As<sub>4</sub>Pb<sub>3</sub> [P-43m]
functional: TPSS
density of states within about 0.2 eV of the Fermi level: 0.128 states/eV per atom

TiNbGa6 [P4/mmm]
functional: HSE06
lowest optical phonon at the zone centre (negative if imaginary): 91.70 cm⁻¹

ZrNbSiC [P-6m2]
functional: PET-MAD-S 1.6 (machine-learned potential)
volume: 15.0 Å³ per atom

Al<sub>2</sub>As<sub>3</sub>Ga [Immm]
functional: PET-OMAD-S (machine-learned potential)
remark: without LO-TO splitting
top optical phonon: 229 cm⁻¹